First-principles data

Mg2GeHfO6 (R3) by PBE0@PBE -> computed smallest direct gap 6.631 eV